Simulation summary

Within LAK on r2SCAN geometries, an O atom (bonded to 3 In and 1 Zn; to 4 In without the defect; 3.98 Å from the defect) at interstitial H (charge +1; as a hydroxyl; nearest metals Zn at 2.3 Å, Zn at 2.5 Å, Zn at 2.8 Å, Ga at 3.1 Å and Zn at 3.1 Å) in amorphous In-Ga-Zn-O (In:Ga:Zn = 3:1:2) (remark: such values missed their lab check; a learned potential made the glass) is found to have a ¹⁷O quadrupolar coupling constant C_Q of 1.68 MHz. Within LAK on r2SCAN geometries, an O atom (bonded to 3 In; 3.46 Å from the defect) at an O vacancy (charge +2; the missing O was bonded to 3 In and 1 Zn; nearest metals In at 2.5 Å, In at 2.6 Å, Zn at 2.7 Å, In at 2.9 Å and In at 3.4 Å) in amorphous In-Ga-Zn-O (In:Ga:Zn = 3:1:1) (remark: such values missed their lab check; a learned potential made the glass) is found to have a ¹⁷O quadrupolar coupling constant C_Q of 5.82 MHz. Within DFT (r2SCAN), an O atom (bonded to 3 Ga; 3.10 Å from the defect) at interstitial H (charge -1; as H on metal; nearest metals In at 1.8 Å, Ga at 2.3 Å, Ga at 2.5 Å, In at 3.0 Å and In at 3.1 Å) in amorphous oxide of In and Ga in the atomic ratio 1:2 (remark: such values missed their lab check; a learned potential made the glass; usually not the lowest form at this charge) is found to have a ¹⁷O quadrupolar coupling constant C_Q of 4.33 MHz and a ηQ of 0.59. Within HSE06 on r2SCAN geometries, an O atom (bonded to 1 Ga and 3 Zn; 2.89 Å from the defect) at an O vacancy holding two H (charge +2; as one H on metal and a hydroxyl; the missing O was bonded to 4 Zn; nearest metals Zn at 1.8 Å, Zn at 1.9 Å, Zn at 2.1 Å, Zn at 2.4 Å and Zn at 3.4 Å) in amorphous oxide of Ga and Zn in the atomic ratio 1:2 (remark: such values missed their lab check; a learned potential made the glass) is found to have a ¹⁷O quadrupolar coupling constant C_Q of 3.83 MHz. An O atom (bonded to 2 In and 1 Ga at 2.07 to 2.28 Å) in amorphous In-Ga-Zn oxide (In:Ga:Zn = 10:1:1) (defect-free, quenched sample 7) was studied in LAK on r2SCAN geometries (remark: such values missed their lab check; a learned potential made the glass), where its ¹⁷O quadrupolar coupling constant C_Q equals -3.99 MHz. An O atom (bonded to 1 Ga and 3 Zn; 3.10 Å from the defect) at an O vacancy holding two H (charge +2; as one H on metal and a hydroxyl; the missing O was bonded to 2 Ga and 1 Zn; nearest metals Ga at 1.8 Å, Ga at 1.9 Å, Zn at 3.2 Å, Ga at 3.4 Å and Ga at 3.5 Å) in amorphous Ga-Zn oxide (Ga:Zn = 2:1) was studied in HSE06 on r2SCAN geometries (remark: such values missed their lab check; a learned potential made the glass), where its ¹⁷O quadrupolar coupling constant C_Q equals 3.57 MHz. Within HSE06 on r2SCAN geometries, an O atom (bonded to 1 In, 2 Ga and 1 Zn; to 3 In and 1 Ga without the defect; 1.86 Å from the defect) at an O vacancy with one H 3.4 Å away (charge -1; as H on metal; the missing O was bonded to 3 In and 1 Ga; the metals nearest to the vacant site are Ga at 1.5 Å, Zn at 1.9 Å, Ga at 2.2 Å, Zn at 3.2 Å and Ga at 3.3 Å) in amorphous InGaZnO4 (a-InGaZnO4) (remark: such values missed their lab check; a learned potential made the glass; metals trap two of the electrons, and in HSE06 such forms are almost never as stable as charge +1) is found to have a ¹⁷O quadrupolar coupling constant C_Q of 4.26 MHz. Within LAK on r2SCAN geometries, an O atom (bonded to 2 In, 1 Ga and 1 Zn; 3.28 Å from the defect) at an O vacancy (charge 0; the missing O was bonded to 2 In and 2 Zn; nearest metals In at 1.6 Å, In at 1.9 Å, Zn at 2.3 Å, Zn at 2.7 Å and Zn at 2.9 Å) in amorphous In-Ga-Zn oxide (In:Ga:Zn = 5:1:6) (remark: such values missed their lab check; a learned potential made the glass) is found to have a ¹⁷O quadrupolar coupling constant C_Q of 3.18 MHz. Within HSE06 on r2SCAN geometries, an O atom (bonded to 4 In; 2.82 Å from the defect) at an O vacancy holding one H (charge -1; as H on metal; the missing O was bonded to 2 In and 2 Ga; nearest metals In at 1.9 Å, Ga at 1.9 Å, Ga at 2.1 Å, In at 2.6 Å and Ga at 3.5 Å) in amorphous oxide of In and Ga in the atomic ratio 2:1 (remark: such values missed their lab check; a learned potential made the glass; metals trap two of the electrons, and in HSE06 such forms are almost never as stable as charge +1) is found to have a ¹⁷O quadrupolar coupling constant C_Q of -2.18 MHz. An O atom (bonded to 3 Ga at 1.89 to 1.95 Å) in amorphous Ga2O3 (a-Ga2O3) (pristine, quenched model 8) was studied in LAK on r2SCAN geometries (remark: such values missed their lab check; a learned potential made the glass), where its ¹⁷O quadrupolar coupling constant C_Q equals 5.53 MHz. Within LAK on r2SCAN geometries, an O atom (bonded to 1 In and 3 Zn; 3.14 Å from the defect) at an O vacancy holding two H (charge 0; as two H on metals; the missing O was bonded to 2 In and 2 Zn; nearest metals Zn at 2.1 Å, Zn at 2.1 Å, In at 2.2 Å, In at 2.8 Å and Zn at 3.2 Å) in amorphous oxide of In and Zn in the atomic ratio 1:5 (remark: such values missed their lab check; a learned potential made the glass) is found to have a ¹⁷O quadrupolar coupling constant C_Q of -1.48 MHz. An O atom (bonded to 1 In and 2 Ga at 1.84 to 2.16 Å) in amorphous In-Ga-Zn oxide (In:Ga:Zn = 1:4:1) (defect-free, quenched sample 5) was studied in LAK on r2SCAN geometries (remark: such values missed their lab check; a learned potential made the glass), where its ¹⁷O quadrupolar coupling constant C_Q equals 5.74 MHz.